formula  space group  functional  result
MnCuGa2  P4/mmm, tetragonal  DFT (r2SCAN)  compression modulus 101 GPa
AgCd2IO6  R3, rhombohedral  DFT (r2SCAN)  ΔE(VB1–VB2) 0.00 eV
ScSb3S6  P2_1/m, monoclinic  r2SCAN+rVV10  CBM effective mass 0.68 m₀
NiAg2Au8  C2/m, monoclinic  DFT (r2SCAN)  DOS at the Fermi level (SOC included) 0.38 per eV per atom
Li2EuGe  Pmmn, orthorhombic  DFT (r2SCAN)  ΔE_f -0.49 eV atom⁻¹
Y4AuZn3  P4/mmm, tetragonal  DFT (r2SCAN)  Re(ε) at 633 nm -0.59; imaginary part of the relative permittivity at 633 nm 15
NbPd4Au  C2/m, monoclinic  DFT (r2SCAN)  DOS at the Fermi level (SOC included) 0.78 per eV per atom
CsNa3I4  Cmmm, orthorhombic  r2SCAN+rVV10  cesium 5p occupation number per atom 6.0; normalized first moment of the occupied Cs 5p projected density of states about the VBM -6.90 eV; iodine 5p occupation number per atom 5.7; normalized first moment of the occupied I 5p projected density of states about the VBM -0.82 eV